Compound; Space group; System; Method; Remark; Result
V3AgO8; P21/m; holes; HSE06 with spin–orbit coupling; The holes are so heavy that they may hop rather than move in bands, which the calculation assumes; "Seebeck coefficient at 900 K (doping 1e+18 per cm³) 828 μV/K; Seebeck coefficient at 900 K (doping 1e+19 per cm³) 629 μV/K; Seebeck coefficient at 900 K (doping 1e+20 per cm³) 430 μV/K; Seebeck coefficient at 900 K (doping 1e+21 per cm³) 230 μV/K"
β-Mo3Gd2O12; P-421m; O 1s XPS peak, reference: IrO2, in space group 136; r2SCAN meta-GGA; -; "binding energy from the valence band top 527.98 eV; binding energy shift -2.02 eV; initial state part of the shift -3.53 eV; screening part of the shift 1.51 eV"
Mo2La2O9; P1; -; r2SCAN meta-GGA; signs depend on the cell's orientation; "second-harmonic coefficient (d22) 0.74 pm/V; second-harmonic coefficient (d32) -0.69 pm/V; second-harmonic coefficient (d14) -0.64 pm/V; second-harmonic coefficient (d16) -0.62 pm/V"
CrSrNaF6; P21/c; -; r2SCAN+U and HSE06; -; "electronic permittivity 2.12; ionic permittivity 5.99; refractive index 1.46; birefringence 0.019; reflectance below the gap 0.035; electronic polarisability 8.02 Å³ per formula unit"